First-principles data

With DFT-r2SCAN, we obtain for an Be atom occupying an Ni site in amorphous Ni<sub>60</sub>Nb<sub>40</sub> (site average) (remark: this method missed its lab check; a learned potential made the glass; some hops differ from the host atom's; only 2 sites gave a value; sites were chosen for an easy hop of the host's atom) an activation energy offset from nickel self-diffusion by vacancy hopping (migration energy difference minus vacancy binding energy) of 0.01 eV.